| Crystal | System | Theory | ²⁷Al CQ [MHz] | Voronoi spin population of the atom [electrons] |
|---|---|---|---|---|
| w-AlN | Pt dopant on an Al site, charge +1, spin 1, about C3v symmetry, nucleus: Al with 4 N at 1.88 to 1.90 Å, 5.39 Å from the atom with the most spin, mean of 3 alike | PBEsol on HSE06 geometries | 1.83 | 0.000 |